First-principles data

| crystal | space group | case | functional | result |
|---|---|---|---|---|
| NbReS4 | - | 2D sheet, in-plane strain: +4.8%, biaxial | DFT-PBE | lowest ω_opt(Γ) (< 0 if imaginary) 133.1 cm⁻¹ |
| Y3Sc2InN6 | Cm | - | PET-OMat-S (machine-learned potential) | lowest ω_opt(Γ) (< 0 if imaginary) 103.3 cm⁻¹ |
| Y3ScP4 | Pm-3m | - | PET-MAD-S 1.6 (machine-learned potential) | lowest ω_opt(Γ) (< 0 if imaginary) 96.01 cm⁻¹ |
| β1-NiZn | - | biaxially strained by +2% in the (001) plane | DFT-PBEsol | lowest ω_opt(Γ) (< 0 if imaginary) 253.1 cm⁻¹ |
| ordered CdSe0.5Te0.5 | P-4m2, tetragonal | (001) plane strained biaxially by +3%, remaining dimensions unchanged | optB88-vdW | lowest ω_opt(Γ) (< 0 if imaginary) 34.49 cm⁻¹ |
| ordered Hf0.5Zr0.5S2 | P2/m, monoclinic | - | PBE+D3(BJ) | lowest ω_opt(Γ) (< 0 if imaginary) 63.58 cm⁻¹ |
| Ge2CO6 | C2, monoclinic | - | MACE-MPA-0 (machine-learned potential) | lowest ω_opt(Γ) (< 0 if imaginary) 117.3 cm⁻¹ |
| CdHgSSe | P3m1 | +2% biaxial strain in the (0001) plane, other dimensions held | MACE-MPA-0 (machine-learned potential) | lowest ω_opt(Γ) (< 0 if imaginary) 32.76 cm⁻¹ |
| In4As3P | P-43m | +0.8% biaxial strain in the (001) plane | PET-OMat-S (machine-learned potential) | lowest ω_opt(Γ) (< 0 if imaginary) 54.30 cm⁻¹ |
| sulvanite-type Cu3TaSe4 | - | - | DFT-PBE | lowest ω_opt(Γ) (< 0 if imaginary) 70.57 cm⁻¹; mean electronic dielectric constant ε_∞ 6.836; mean long-wavelength refractive index 2.615; Δn (n_e − n_o) 0.000 |
| ordered In0.5Ga0.5Se | R3m, rhombohedral | - | PBE+D4 | lowest ω_opt(Γ) (< 0 if imaginary) 40.23 cm⁻¹ |
| ordered In0.75Ga0.25Sb0.25P0.75 | R3m, rhombohedral | - | DFT (LDA) | lowest ω_opt(Γ) (< 0 if imaginary) 53.53 cm⁻¹ |